compound	case	theory	remark	reaction energy for separately adsorbed reactants and products [eV]
Langmuir–Hinshelwood step acac(ad) + O(ad) → CH₃C(O)CHC(CH₂)O(ad) + OH(ad) on Ru(101̄1)	acac: acetylacetonate	r2SCAN+rVV10//rev-vdW-DF2	not checked against measurements	-0.03
CCCHO* → HCO* + C2* on Mo(110)	-	optB88-vdW//rev-vdW-DF2	not checked against measurements	-0.47
reaction Ta(N(CH3)2)4(NH)* → Ta(N(CH3)2)4N* + H* on N-terminated ε-TaN(10-11)	-	RPBE//rev-vdW-DF2	this method puts whole depositions too far uphill	-0.92
loss of one H atom from adsorbed CHCHCHCHCC to the surface, forming CCHCHCHCC* and H*, on Si-terminated WSi₂(112) in the tetragonal phase	-	optB88-vdW//rev-vdW-DF2	not checked against measurements; the surface itself rearranges	0.03